{"formula": "AgTi2(PO4)3", "sg": "R-3c, no. 167", "xc": "r²SCAN", "εs": 16}